First-principles data

Formula, Symmetry, System, Method, Remark, Calculated Eg [eV], lab value
RaAgSF, P4/nmm, "(100) surface, 6.4 Å film", HSE06, -, 2.36, -
Ca3N2, P-3m1, "(11-20) surface, 11.5 Å film", HSEsol, -, 1.49, "bulk Ca3N2 (α, anti-bixbyite, Ia-3): band gap = 1.55 eV"
(001) lithium cadmium borate surface, "P-1, triclinic", 16.5 Å film, r2SCAN, -, 3.16, -
(11-20) MgCuAs surface, "P63mc, hexagonal", 6.1 Å film, mTASK, -, 0.69, -
Mg3Ir2RhIn3, P-62m, -, SCAN+rVV10, -, 0.00, -
Nb2RhS6, C2/m, "sheet, 1 layer", rVV10, -, 0.00, -
(100) KHg2AlS4 surface, "I222, orthorhombic", 12.8 Å film, HSEsol+SOC, -, 2.98, -
MgZnGe4O10, "C2, monoclinic", -, HSE06, -, 4.18, -
(100) Ta4W4Mo3 surface, "C2/m, monoclinic", 14.3 Å film, HISS, -, 0.00, -
(100) GdCu2Ge2 surface, "I4/mmm, tetragonal", 6.0 Å film, HSE03, -, 0.00, -
(11-20) VSnO2 surface, "R-3m, rhombohedral", 9.1 Å film, HSE03, -, 0.00, -
(11-20) LiLuTe2 surface, "P-3m1, trigonal", 6.3 Å film, HSE06, -, 2.14, -
HfSSe, "C2/c, monoclinic", -, rMS-RPBEl, -, 0.92, -
CsRbMgCdSb2, "Pmm2, orthorhombic", -, HSE06, -, 0.78, -
(11-20) Mo4GaGeC2 surface, "P-6m2, hexagonal", 7.7 Å film, LDA, -, 0.00, -
(100) Ca3Pd2Au7 surface, "C2/m, monoclinic", 4.5 Å film, r2SCAN+SOC, -, 0.00, -
Hf3PtS4Te4, "P2/m, monoclinic", "two-dimensional crystal, 1 layer", HSE06+D3(BJ), -, 0.00, -
(110) PtGaGe surface, "F-43m, cubic", 4.2 Å film, optB86b-vdW, -, 0.00, -
CdSn4Te5, "I4/m, tetragonal", -, sX-LDA, -, 0.00, -
(110) MgPd5Ag4 surface, "P4/mmm, tetragonal", 8.9 Å film, HISS, -, 0.00, -
Li3Zn5Ag6, "Amm2, orthorhombic", -, r2SCAN, -, 0.00, -
LiVOsSn, "F-43m, cubic", -, LDA, doubtful: the gap is so narrow that the bands may be crossed or inverted, 0.10, -
molybdenum dinitride, "P-6m2, hexagonal", -, HSE06, -, 1.26, -
(11-20) Ag2CuAl2 surface, "R3m, rhombohedral", 4.3 Å film, HSE06, -, 0.00, -